DFT results

clean (101) face of TiO2 in the anatase structure, S atom (bonded to 2 C, and to Ti of the surface) of intact adsorbed thiophene, coverage 0.86 × 10¹⁴ cm⁻² by HSE06 ΔSCF on r2SCAN+rVV10 geometries (remark: its lab check passed, but had no case like this) → S 2p3/2 core-level binding energy (CLBE, from the surface's pre-adsorption vacuum level, aligned to one measured peak) 169.55 eV